formula  case  functional  remark  Ge 3d5/2 core-level binding energy (CLBE, from the surface's pre-adsorption vacuum level, aligned to one measured peak) [eV]  XPS chemical shift of Ge 3d5/2 from the substrate component [eV]
p(2×2) asymmetric-dimer reconstruction of clean Ge(100)  surface Ge atom (bonded to 2 Ge, and to O of the adsorbate; 0.8 Å below the adsorbate-free surface's top heavy atom) beside reacted N2O (split into N2 (with no bond to the surface) and O (on Ge)), adsorbed at an areal density of 0.78/nm²  PBEsol ΔSCF on r²SCAN+rVV10 geometries  a 3p hole stands in for the 3d one; other products may be lower; less sure, as electrons probably drifted into a level that the hole pulls down  34.42  0.60